formula & space group & functional & result \\
\hline
ScZrPt2Zn2 & P-3m1 & r2SCAN meta-GGA & EFG Vzz (Sc) 0.30 ×10²¹ V/m²; Sc quadrupolar asymmetry parameter ηQ 0.00; size of the Sc NMR quadrupolar coupling CQ 1.59 MHz; highest pure quadrupole resonance frequency of scandium 0.340 MHz; EFG Vzz (Zr) 1.90 ×10²¹ V/m²; Zr quadrupolar asymmetry parameter ηQ 0.00 \\
Zr8Zn & I4/mmm & r2SCAN meta-GGA & EFG Vzz (Zn) -1.02 ×10²¹ V/m²; Zn quadrupolar asymmetry parameter ηQ 0.00; size of the Zn NMR quadrupolar coupling CQ 3.01 MHz; highest pure quadrupole resonance frequency of zinc 0.902 MHz \\
HfZrCu & P4/mmm & r2SCAN meta-GGA & EFG Vzz (Zr) -1.46 ×10²¹ V/m²; Zr quadrupolar asymmetry parameter ηQ 0.00; size of the Zr NMR quadrupolar coupling CQ 6.23 MHz; highest pure quadrupole resonance frequency of zirconium 1.87 MHz \\
CeCuSn & P63/mmc & r2SCAN meta-GGA & EFG Vzz (Cu) 6.13 ×10²¹ V/m²; Cu quadrupolar asymmetry parameter ηQ 0.00; size of the Cu NMR quadrupolar coupling CQ 32.6 MHz; highest pure quadrupole resonance frequency of copper 16.3 MHz; EFG Vzz (Sn) -2.50 ×10²¹ V/m²; Sn quadrupolar asymmetry parameter ηQ 0.00 \\